Computed values

r²SCAN predicts that Mg3ZnGa3Ge2 (P-62m) has a ratio of absorption cross-section to particle volume for a small sphere suspended in water at wavelengths of 400 to 700 nm of 6.9 μm²/μm³ and a ratio of absorption cross-section to particle volume for a small sphere suspended in water at wavelengths of 700 to 1350 nm of 3.7 μm²/μm³.
r²SCAN gives Cu4Rh3Zr2 (#12) a ratio of absorption cross-section to particle volume for a small sphere suspended in water at wavelengths of 400 to 700 nm of 9.6 μm²/μm³ and a ratio of absorption cross-section to particle volume for a small sphere suspended in water at wavelengths of 700 to 1350 nm of 4.8 μm²/μm³.
r²SCAN predicts that RuNi6W2 (#12) has a ratio of absorption cross-section to particle volume for a small sphere suspended in water at wavelengths of 400 to 700 nm of 8.5 μm²/μm³ and a ratio of absorption cross-section to particle volume for a small sphere suspended in water at wavelengths of 700 to 1350 nm of 3.1 μm²/μm³.
r²SCAN predicts that V2Ti (#194) has a ratio of absorption cross-section to particle volume for a small sphere suspended in water at wavelengths of 400 to 700 nm of 11 μm²/μm³ and a ratio of absorption cross-section to particle volume for a small sphere suspended in water at wavelengths of 700 to 1350 nm of 3.4 μm²/μm³.
r²SCAN predicts that Zn5PtRh4 (#123) has a ratio of absorption cross-section to particle volume for a small sphere suspended in water at wavelengths of 400 to 700 nm of 19 μm²/μm³ and a ratio of absorption cross-section to particle volume for a small sphere suspended in water at wavelengths of 700 to 1350 nm of 6.8 μm²/μm³.
r²SCAN predicts that SnTi2 (#139) has a ratio of absorption cross-section to particle volume for a small sphere suspended in water at wavelengths of 400 to 700 nm of 14 μm²/μm³ and a ratio of absorption cross-section to particle volume for a small sphere suspended in water at wavelengths of 700 to 1350 nm of 4.3 μm²/μm³.
r²SCAN gives SnPt5P (#123) a ratio of absorption cross-section to particle volume for a small sphere suspended in water at wavelengths of 400 to 700 nm of 11 μm²/μm³ and a ratio of absorption cross-section to particle volume for a small sphere suspended in water at wavelengths of 700 to 1350 nm of 4.4 μm²/μm³.
r²SCAN gives ZnCo7 (#225) a ratio of absorption cross-section to particle volume for a small sphere suspended in water at wavelengths of 400 to 700 nm of 17 μm²/μm³ and a ratio of absorption cross-section to particle volume for a small sphere suspended in water at wavelengths of 700 to 1350 nm of 3.6 μm²/μm³.
r²SCAN gives Ga3ZnAg2 (#25) a ratio of absorption cross-section to particle volume for a small sphere suspended in water at wavelengths of 400 to 700 nm of 7.2 μm²/μm³ and a ratio of absorption cross-section to particle volume for a small sphere suspended in water at wavelengths of 700 to 1350 nm of 1.6 μm²/μm³.
r²SCAN predicts that Sc2WRu5B2 (P4/mbm) has a ratio of absorption cross-section to particle volume for a small sphere suspended in water at wavelengths of 400 to 700 nm of 7.7 μm²/μm³ and a ratio of absorption cross-section to particle volume for a small sphere suspended in water at wavelengths of 700 to 1350 nm of 3.9 μm²/μm³.
r²SCAN predicts that Sn2Ni4Sc3Si2 (#71) has a ratio of absorption cross-section to particle volume for a small sphere suspended in water at wavelengths of 400 to 700 nm of 14 μm²/μm³ and a ratio of absorption cross-section to particle volume for a small sphere suspended in water at wavelengths of 700 to 1350 nm of 5.0 μm²/μm³.
r²SCAN predicts that Y3MgAu3In2 (Amm2) has a ratio of absorption cross-section to particle volume for a small sphere suspended in water at wavelengths of 400 to 700 nm of 17 μm²/μm³ and a ratio of absorption cross-section to particle volume for a small sphere suspended in water at wavelengths of 700 to 1350 nm of 4.7 μm²/μm³.
r²SCAN+rVV10 gives AuRhBa6 (#12) a ratio of absorption cross-section to particle volume for a small sphere suspended in water at wavelengths of 400 to 700 nm of 35 μm²/μm³ and a ratio of absorption cross-section to particle volume for a small sphere suspended in water at wavelengths of 700 to 1350 nm of 8.8 μm²/μm³.
r²SCAN predicts that ScFe2C2 (Fddd) has a ratio of absorption cross-section to particle volume for a small sphere suspended in water at wavelengths of 400 to 700 nm of 15 μm²/μm³ and a ratio of absorption cross-section to particle volume for a small sphere suspended in water at wavelengths of 700 to 1350 nm of 5.0 μm²/μm³.
r²SCAN+rVV10 gives RbPTeSe3 (#12) a ratio of absorption cross-section to particle volume for a small sphere suspended in water at wavelengths of 400 to 700 nm of 7.4 μm²/μm³ and a ratio of absorption cross-section to particle volume for a small sphere suspended in water at wavelengths of 700 to 1350 nm of 10 μm²/μm³.
r²SCAN predicts that ordered ZrSb0.5As0.25P0.25 (#164) has a ratio of absorption cross-section to particle volume for a small sphere suspended in water at wavelengths of 400 to 700 nm of 13 μm²/μm³ and a ratio of absorption cross-section to particle volume for a small sphere suspended in water at wavelengths of 700 to 1350 nm of 5.9 μm²/μm³.
r²SCAN gives La2Pd3Ga4Sn (P-4m2) a ratio of absorption cross-section to particle volume for a small sphere suspended in water at wavelengths of 400 to 700 nm of 19 μm²/μm³ and a ratio of absorption cross-section to particle volume for a small sphere suspended in water at wavelengths of 700 to 1350 nm of 6.3 μm²/μm³.
r²SCAN gives Ca7Sn2GeN2 (Cmmm) a ratio of absorption cross-section to particle volume for a small sphere suspended in water at wavelengths of 400 to 700 nm of 12 μm²/μm³ and a ratio of absorption cross-section to particle volume for a small sphere suspended in water at wavelengths of 700 to 1350 nm of 3.6 μm²/μm³.
r²SCAN predicts that Zn5Ir6Ti (#71) has a ratio of absorption cross-section to particle volume for a small sphere suspended in water at wavelengths of 400 to 700 nm of 12 μm²/μm³ and a ratio of absorption cross-section to particle volume for a small sphere suspended in water at wavelengths of 700 to 1350 nm of 7.1 μm²/μm³.
r²SCAN gives ScAu2Zn2 (P21/m) a ratio of absorption cross-section to particle volume for a small sphere suspended in water at wavelengths of 400 to 700 nm of 17 μm²/μm³ and a ratio of absorption cross-section to particle volume for a small sphere suspended in water at wavelengths of 700 to 1350 nm of 4.1 μm²/μm³.
r²SCAN predicts that Sr3Ag7Zn2 (R-3m) has a ratio of absorption cross-section to particle volume for a small sphere suspended in water at wavelengths of 400 to 700 nm of 37 μm²/μm³ and a ratio of absorption cross-section to particle volume for a small sphere suspended in water at wavelengths of 700 to 1350 nm of 2.9 μm²/μm³.
r²SCAN gives CuHfY (#139) a ratio of absorption cross-section to particle volume for a small sphere suspended in water at wavelengths of 400 to 700 nm of 18 μm²/μm³ and a ratio of absorption cross-section to particle volume for a small sphere suspended in water at wavelengths of 700 to 1350 nm of 5.3 μm²/μm³.
r²SCAN predicts that AlZn2AuY (#44) has a ratio of absorption cross-section to particle volume for a small sphere suspended in water at wavelengths of 400 to 700 nm of 21 μm²/μm³ and a ratio of absorption cross-section to particle volume for a small sphere suspended in water at wavelengths of 700 to 1350 nm of 4.9 μm²/μm³.
r²SCAN gives SnMgSc6 (#123) a ratio of absorption cross-section to particle volume for a small sphere suspended in water at wavelengths of 400 to 700 nm of 23 μm²/μm³ and a ratio of absorption cross-section to particle volume for a small sphere suspended in water at wavelengths of 700 to 1350 nm of 6.5 μm²/μm³.